First-principles data

## Fm3̄m MgSe(100) with an Im3̄m Ta(110) overlayer
r2SCAN+rVV10 results
minimum interfacial distance: 2.70 Å
potential step due to the interface dipole: 2.25 eV

## Fmmm Cs₂P₃(100) with a P4̄m2 InGaAs₂(112) [zincblende (110)] overlayer
r2SCAN+rVV10 with HSE06 band edges results
VBM of the film relative to the substrate: -0.00334 eV
CBM of the film relative to the substrate: -0.833 eV